{"compound": "Al at the (11-21)[1-100] symmetric tilt grain boundary in hcp Ru", "system": "substituting on the most open Ru site, one solute atom per 0.84 nm²", "method": "r²SCAN", "remark": "this method missed its lab check", "segregation energy from substitutional solution in bulk ruthenium (negative when the solute is bound) [eV]": -0.54}